Calculated properties

ordered Hf0.5Zr0.5O2 (No. 7), La-Si pair (La_Hf–Si_Hf), polar orthorhombic phase, Hf and Zr in alternate (001) planes, charge 0, spin 1/2, about C1 symmetry, nucleus: O with 2 Hf at 2.07 to 2.12 Å and 1 Zr at 2.14 Å, 2.55 Å from the atom with the most spin by r2SCAN on HSE06 geometries (remark: a lower, rearranged state exists) -> quadrupole coupling eQVzz/h of ¹⁷O 1.29 MHz, net spin on the atom (in its Voronoi cell) 0.067 electrons